DFT results

We ran rev-vdW-DF2 on CH2CH* + O* → C2H2* + OH* on Mo(111) (remark: this method missed its lab check) and found that its activation energy Ea (reference: reactants adsorbed separately) is 1.04 eV.

When the reaction of adsorbed RhF6 with adsorbed BH2 to form adsorbed RhF5 and BH2F on Rh(111) is calculated with rev-vdW-DF2 (remark: this method missed its lab check; further bonds break past the saddle), the activation energy Ea (reference: reactants adsorbed separately) is 0.38 eV.